Simulation summary

CaNi2Ge2 (I4/mmm), (001) top surface, current in that plane and perpendicular to [100], single crystal with fully diffuse surfaces / r2SCAN + a Boltzmann size-effect model (remark: not checked against measurements; its bulk resistivity comes from a calculation that missed its lab check) / ρ(295 K) of a square wire, w = h = 5 nm 36.9 micro-ohm cm / ρ(295 K) of a square wire, w = h = 10 nm 28.1 micro-ohm cm / ρ(295 K) of a square wire, w = h = 20 nm 23.6 micro-ohm cm
L21 Ni2TaAl, (001) top surface, current in that plane and perpendicular to [110], single crystal with fully diffuse surfaces / RPBE + a Boltzmann size-effect model (remark: not checked against measurements; its bulk resistivity comes from a calculation that missed its lab check; the lattice has imaginary phonons at 295 K in one or more functionals) / ρ(295 K) of a square wire, w = h = 5 nm 87.7 micro-ohm cm / ρ(295 K) of a square wire, w = h = 10 nm 74.0 micro-ohm cm / ρ(295 K) of a square wire, w = h = 20 nm 67.7 micro-ohm cm
tetragonal CaRh2Ge2 (I4/mmm, No. 139), averaged over orientations, single crystal with fully diffuse surfaces / r2SCAN + a Boltzmann size-effect model (remark: not checked against measurements; its bulk resistivity comes from a calculation that missed its lab check) / ρ(295 K) of a square wire, w = h = 5 nm 52.1 micro-ohm cm / ρ(295 K) of a square wire, w = h = 10 nm 33.0 micro-ohm cm / ρ(295 K) of a square wire, w = h = 20 nm 23.3 micro-ohm cm / ρ(295 K) of a square wire, w = h = 50 nm 17.5 micro-ohm cm
CaCu5-type LaCu5 (P6/mmm, No. 191), (11-20) top surface, current along [0001], single crystal with fully diffuse surfaces / r2SCAN + a Boltzmann size-effect model (remark: not checked against measurements; its bulk resistivity comes from a calculation that missed its lab check; the phonons aren't converged) / ρ(295 K) of a square wire, w = h = 5 nm 22.5 micro-ohm cm / ρ(295 K) of a square wire, w = h = 10 nm 18.5 micro-ohm cm / ρ(295 K) of a square wire, w = h = 20 nm 16.5 micro-ohm cm
ε1-Cu3Ge (Pmmn), (101) top surface, current along [010], single crystal with fully diffuse surfaces, with the a axis shorter than b / r2SCAN + a Boltzmann size-effect model (remark: not checked against measurements; its bulk resistivity comes from a calculation that missed its lab check) / ρ(295 K) of a square wire, w = h = 5 nm 24.1 micro-ohm cm / ρ(295 K) of a square wire, w = h = 10 nm 16.0 micro-ohm cm / ρ(295 K) of a square wire, w = h = 20 nm 11.7 micro-ohm cm
tetragonal YPd2Si2 (I4/mmm, No. 139), (001) top surface, current in that plane and perpendicular to [100], single crystal with fully diffuse surfaces / r2SCAN + a Boltzmann size-effect model (remark: not checked against measurements; its bulk resistivity comes from a calculation that missed its lab check) / ρ(295 K) of a square wire, w = h = 5 nm 55.6 micro-ohm cm / ρ(295 K) of a square wire, w = h = 10 nm 37.7 micro-ohm cm / ρ(295 K) of a square wire, w = h = 20 nm 28.8 micro-ohm cm
tetragonal HfCo2Si2 (I4/mmm, No. 139), (111) top surface, current along [1-10], single crystal with fully diffuse surfaces / r2SCAN + a Boltzmann size-effect model (remark: not checked against measurements; its bulk resistivity comes from a calculation that missed its lab check) / ρ(295 K) of a square wire, w = h = 5 nm 53.1 micro-ohm cm / ρ(295 K) of a square wire, w = h = 10 nm 35.8 micro-ohm cm / ρ(295 K) of a square wire, w = h = 20 nm 26.6 micro-ohm cm
cubic ScNi2Ga (Fm-3m, No. 225), averaged over orientations, single crystal with fully diffuse surfaces / r2SCAN + a Boltzmann size-effect model (remark: not checked against measurements; its bulk resistivity comes from a calculation that missed its lab check) / ρ(295 K) of a square wire, w = h = 5 nm 40.5 micro-ohm cm / ρ(295 K) of a square wire, w = h = 10 nm 30.7 micro-ohm cm / ρ(295 K) of a square wire, w = h = 20 nm 26.0 micro-ohm cm / ρ(295 K) of a square wire, w = h = 50 nm 23.3 micro-ohm cm
tetragonal Mo3B2 (P4/mbm, No. 127), (101) top surface, current along [010], single crystal with fully diffuse surfaces / r2SCAN + a Boltzmann size-effect model (remark: not checked against measurements; its bulk resistivity comes from a calculation that missed its lab check) / ρ(295 K) of a square wire, w = h = 5 nm 35.3 micro-ohm cm / ρ(295 K) of a square wire, w = h = 10 nm 26.7 micro-ohm cm / ρ(295 K) of a square wire, w = h = 20 nm 22.6 micro-ohm cm
rock-salt LuS, (001) top surface, current in that plane and perpendicular to [110], single crystal with fully diffuse surfaces / r2SCAN + a Boltzmann size-effect model (remark: not checked against measurements; its bulk resistivity comes from a calculation that missed its lab check; the phonons aren't converged) / ρ(295 K) of a square wire, w = h = 5 nm 44.7 micro-ohm cm / ρ(295 K) of a square wire, w = h = 10 nm 34.8 micro-ohm cm / ρ(295 K) of a square wire, w = h = 20 nm 30.2 micro-ohm cm
hexagonal VB2, averaged over orientations, single crystal with fully diffuse surfaces / RPBE + a Boltzmann size-effect model (remark: not checked against measurements; its bulk resistivity comes from a calculation that missed its lab check) / ρ(295 K) of a square wire, w = h = 5 nm 23.1 micro-ohm cm / ρ(295 K) of a square wire, w = h = 10 nm 15.7 micro-ohm cm / ρ(295 K) of a square wire, w = h = 20 nm 12.0 micro-ohm cm / ρ(295 K) of a square wire, w = h = 50 nm 9.94 micro-ohm cm
orthorhombic TaPd2 (Immm, No. 71), (010) top surface, current in that plane and perpendicular to [100], single crystal with fully diffuse surfaces / r2SCAN + a Boltzmann size-effect model (remark: not checked against measurements; its bulk resistivity comes from a calculation that missed its lab check) / ρ(295 K) of a square wire, w = h = 5 nm 74.1 micro-ohm cm / ρ(295 K) of a square wire, w = h = 10 nm 53.1 micro-ohm cm / ρ(295 K) of a square wire, w = h = 20 nm 41.6 micro-ohm cm
orthorhombic CuS2 (Pnnm, No. 58), (011) top surface, current along [100], single crystal with fully diffuse surfaces / r2SCAN + a Boltzmann size-effect model (remark: not checked against measurements; its bulk resistivity comes from a calculation that missed its lab check) / ρ(295 K) of a square wire, w = h = 5 nm 34.0 micro-ohm cm / ρ(295 K) of a square wire, w = h = 10 nm 25.2 micro-ohm cm / ρ(295 K) of a square wire, w = h = 20 nm 20.9 micro-ohm cm
D022 Al3Hf, averaged over orientations, single crystal with fully diffuse surfaces, D022 structure / RPBE + a Boltzmann size-effect model (remark: not checked against measurements; its bulk resistivity comes from a calculation that missed its lab check) / ρ(295 K) of a square wire, w = h = 5 nm 40.4 micro-ohm cm / ρ(295 K) of a square wire, w = h = 10 nm 25.4 micro-ohm cm / ρ(295 K) of a square wire, w = h = 20 nm 17.8 micro-ohm cm / ρ(295 K) of a square wire, w = h = 50 nm 13.2 micro-ohm cm
LuOs2 (P63/mmc), averaged over orientations, single crystal with fully diffuse surfaces / r2SCAN + a Boltzmann size-effect model (remark: not checked against measurements; its bulk resistivity comes from a calculation that missed its lab check; the mean free path is too short for Boltzmann transport to be reliable) / ρ(295 K) of a square wire, w = h = 5 nm 120 micro-ohm cm / ρ(295 K) of a square wire, w = h = 10 nm 106 micro-ohm cm / ρ(295 K) of a square wire, w = h = 20 nm 99.8 micro-ohm cm / ρ(295 K) of a square wire, w = h = 50 nm 96.1 micro-ohm cm
orthorhombic Ni2Si (Pnma, No. 62), (011) top surface, current in that plane and perpendicular to [100], single crystal with fully diffuse surfaces / r2SCAN + a Boltzmann size-effect model (remark: not checked against measurements; its bulk resistivity comes from a calculation that missed its lab check) / ρ(295 K) of a square wire, w = h = 5 nm 43.6 micro-ohm cm / ρ(295 K) of a square wire, w = h = 10 nm 31.5 micro-ohm cm / ρ(295 K) of a square wire, w = h = 20 nm 25.3 micro-ohm cm